DFT results

Task: estimate the ωB97X-D3(BJ) result for the transition state of the gas-phase protolysis Ir(acac)(cod) + N2H4 → Ir(NH2NH)(cod) + Hacac (singlet path; Hacac: acetylacetone (enol), acac: acetylacetonate, cod: 1,5-cyclooctadiene).
Answer: H-O distance (forming bond) 1.00 Å and H-O Mayer bond order (forming bond) 0.76

Q: What does ωB97X-D3(BJ) give for the gas-phase reaction between WOF₄ and H₂O yielding the addition product W(OH)₂F₄?
A: The H-O distance (broken bond, in the product) is 3.64 Å, the H-O Mayer bond order (broken bond, in the product) is 0.00, the W-O distance (new bond in the product) is 1.84 Å, the W-O Mayer bond order (new bond in the product) is 1.26, the H-O distance (new bond in the product) is 0.96 Å and the H-O Mayer bond order (new bond in the product) is 0.93.

Task: estimate the ωB97X-D3(BJ) result for the reactant complex of the gas-phase reaction MoCp2 + HOSiH2OSiH2OH → MoH(OSiH2OSiH2OH)Cp2 (triplet; second reactant: a molecular model of a pair of neighbouring silanols; surface modeled: silica).
Answer: H-O distance (bond that the reaction breaks) 0.97 Å, H-O Mayer bond order (bond that the reaction breaks) 0.89, Mo-H distance (bond that the reaction forms) 2.71 Å, Mo-H Mayer bond order (bond that the reaction forms) 0.05, Mo-O distance (bond that the reaction forms) 3.63 Å and Mo-O Mayer bond order (bond that the reaction forms) 0.00

Q: What does ωB97X-D3(BJ) give for the gas-phase reaction CH3C(O)OH + Si(OH)3(Si(OH)3) → SiH(OH)3 + Si(OH)3(OC(O)(CH3)) (second reactant: a molecular model of an oxygen vacancy, which is an Si-Si bond; surface modeled: silica)?
A: The H-O distance (reacting bond in the first reactant) is 0.97 Å, the H-O Mayer bond order (reacting bond in the first reactant) is 0.95, the Si-Si distance (reacting bond in the second reactant) is 2.32 Å, the Si-Si Mayer bond order (reacting bond in the second reactant) is 0.88 and the Hirshfeld charge on the Si at the reaction site in the second reactant is 0.42 e.

Task: estimate the ωB97X-D3(BJ) result for the transition state of the gas-phase silylation Pt(acac)2 + SiH4 → Pt(SiH3)(acac) + Hacac (singlet path, step 1 of 2; Hacac: acetylacetone (enol), acac: acetylacetonate).
Answer: H-O distance (bond that the reaction forms) 2.36 Å and H-O Mayer bond order (bond that the reaction forms) 0.00

Q: What does ωB97X-D3(BJ) give for the H₂O + cyclo-(OSiH₂OSiH₂OSiH₂) → HOSiH₂OSiH₂OSiH₂OH transition state (gas phase) (singlet path; second reactant: a molecular model of a siloxane ring of three Si; surface modeled: silica)?
A: The H-O distance (breaking bond) is 1.38 Å, the H-O Mayer bond order (breaking bond) is 0.33, the Si-O distance (breaking bond) is 1.87 Å, the Si-O Mayer bond order (breaking bond) is 0.66, the H-O distance (forming bond) is 1.08 Å and the H-O Mayer bond order (forming bond) is 0.61.

Q: What does ωB97X-D3(BJ) give for the gas-phase reaction MoOCl4 + HOSiH2OSiH2OH → Mo(OSiH2OSiH2OH)(OH)Cl4 (second reactant: a molecular model of a pair of neighbouring silanols; surface modeled: silica)?
A: The H-O distance (broken bond, in the product) is 3.12 Å, the H-O Mayer bond order (broken bond, in the product) is 0.00, the Mo-O distance (new bond in the product) is 1.82 Å, the Mo-O Mayer bond order (new bond in the product) is 1.06, the H-O distance (new bond in the product) is 1.02 Å and the H-O Mayer bond order (new bond in the product) is 0.82.

Q: What does ωB97X-D3(BJ) give for the Si(CH₃)₃(OCH₃)···HOSiH₂OSiH₂OH reactant complex on the gas-phase pathway to Si(CH₃)₃(OSiH₂OSiH₂OH) + CH₃OH (singlet; second reactant: a molecular model of a pair of neighbouring silanols; surface modeled: silica)?
A: The H-O distance (bond that the reaction forms) is 1.89 Å and the H-O Mayer bond order (bond that the reaction forms) is 0.05.

Task: estimate the ωB97X-D3(BJ) result for the reactant complex of the gas-phase reaction Hf(CH3O)3Cp + C6H5OH → Hf(OC6H5)(CH3O)2Cp + CH3OH (singlet; second reactant: a molecular model of a phenolic hydroxyl; surface modeled: an oxidised carbon mask, or a resist).
Answer: H-O distance (bond that the reaction forms) 1.72 Å and H-O Mayer bond order (bond that the reaction forms) 0.09

Q: What does ωB97X-V give for the transition state for the gas-phase addition reaction WOF₄ + CH₃OH → W(CH₃O)(OH)F₄ (singlet path)?
A: The H-O distance (breaking bond) is 1.25 Å, the H-O Mayer bond order (breaking bond) is 0.40, the W-O distance (forming bond) is 2.04 Å, the W-O Mayer bond order (forming bond) is 0.73, the H-O distance (forming bond) is 1.20 Å and the H-O Mayer bond order (forming bond) is 0.49.

Task: estimate the ωB97X-D3(BJ) result for the reactant complex of the gas-phase reaction Ru(chd)(CO)2 + C6H5OH → RuH(OC6H5)(chd)(CO)2 (singlet; second reactant: a molecular model of a phenolic hydroxyl; surface modeled: an oxidised carbon mask, or a resist; chd: 1,3-cyclohexadiene).
Answer: H-O distance (bond that the reaction breaks) 0.97 Å, H-O Mayer bond order (bond that the reaction breaks) 0.95, Ru-H distance (bond that the reaction forms) 3.66 Å, Ru-H Mayer bond order (bond that the reaction forms) 0.00, Ru-O distance (bond that the reaction forms) 3.87 Å and Ru-O Mayer bond order (bond that the reaction forms) 0.00

Q: What does ωB97X-D3(BJ) give for the reactant-side complex in the vapor-phase reaction between Si(CH₃)₃(OCH₃) and Si(OH)(OSiH₃)₃ (product Si(CH₃)₃(OSi(OSiH₃)₃), byproduct CH₃OH) (singlet; second reactant: a molecular model of a lone silanol; surface modeled: silica)?
A: The H-O distance (bond that the reaction forms) is 1.78 Å and the H-O Mayer bond order (bond that the reaction forms) is 0.06.

Q: What does ωB97X-D3(BJ) give for the gas-phase reaction CH3CH2OH + cyclo[OSiH2OSiH2OSiH2OSiH2] → CH3CH2OSiH2OSiH2OSiH2OSiH2OH (second reactant: a molecular model of a siloxane ring of four Si; surface modeled: silica)?
A: The H-O distance (reacting bond in the first reactant) is 0.96 Å, the H-O Mayer bond order (reacting bond in the first reactant) is 0.98, the Si-O distance (reacting bond in the second reactant) is 1.63 Å, the Si-O Mayer bond order (reacting bond in the second reactant) is 1.12 and the Hirshfeld charge on the Si at the reaction site in the second reactant is 0.5 e.

Task: estimate the ωB97X-D3(BJ) result for the gas-phase reaction H2O + Si(OH)3(Si(OH)3) → SiH(OH)3 + Si(OH)4 (second reactant: a molecular model of an oxygen vacancy, which is an Si-Si bond; surface modeled: silica).
Answer: H-O distance (reacting bond in the first reactant) 0.96 Å, H-O Mayer bond order (reacting bond in the first reactant) 1.00, Si-Si distance (reacting bond in the second reactant) 2.32 Å, Si-Si Mayer bond order (reacting bond in the second reactant) 0.88 and Hirshfeld charge on the Si at the reaction site in the second reactant 0.42 e

Q: What does ωB97X-D3(BJ) give for the reactant complex of the gas-phase reaction Ru(C2H5)Cp(CO) + Si(OH)2(OSiH3)2 → RuH(OSi(OH)(OSiH3)2)(C2H5)Cp(CO) (singlet; second reactant: a molecular model of a geminal silanol; surface modeled: silica)?
A: The H-O distance (bond that the reaction breaks) is 0.98 Å, the H-O Mayer bond order (bond that the reaction breaks) is 0.86, the Ru-H distance (bond that the reaction forms) is 2.53 Å, the Ru-H Mayer bond order (bond that the reaction forms) is 0.04, the Ru-O distance (bond that the reaction forms) is 3.49 Å and the Ru-O Mayer bond order (bond that the reaction forms) is 0.00.

Q: What does ωB97X-D3(BJ) give for the gas-phase reaction CH3CH2OH + Si(OCH3)(OSiH3)3 → Si(OH)(OSiH3)3 + CH3CH2OCH3 (second reactant: a molecular model of a methoxy group; surface modeled: silica)?
A: The H-O distance (reacting bond in the first reactant) is 0.96 Å, the H-O Mayer bond order (reacting bond in the first reactant) is 0.98, the C-O distance (reacting bond in the second reactant) is 1.42 Å, the C-O Mayer bond order (reacting bond in the second reactant) is 0.87 and the Hirshfeld charge on the C in the second reactant is -0.02 e.

Task: estimate the ωB97X-D3(BJ) result for the transition state of the gas-phase reaction Ru(C2H5)Cp(CO) + Si(OOH)(OSiH3)3 → RuH(OOSi(OSiH3)3)(C2H5)Cp(CO) (singlet path; second reactant: a molecular model of a hydroperoxide; surface modeled: silica).
Answer: H-O distance (breaking bond) 1.38 Å, H-O Mayer bond order (breaking bond) 0.28, Ru-H distance (forming bond) 1.61 Å, Ru-H Mayer bond order (forming bond) 0.56, Ru-O distance (forming bond) 2.16 Å and Ru-O Mayer bond order (forming bond) 0.39

Task: estimate the ωB97X-D3(BJ) result for the reactant complex of the gas-phase reaction Hf(CH3O)(MeCp)2(CH3) + SiH3OH → Hf(OSiH3)(MeCp)2(CH3) + CH3OH (singlet; second reactant: a molecular model of a lone silanol, in its smallest model; surface modeled: silica).
Answer: H-O distance (bond that the reaction forms) 1.71 Å and H-O Mayer bond order (bond that the reaction forms) 0.07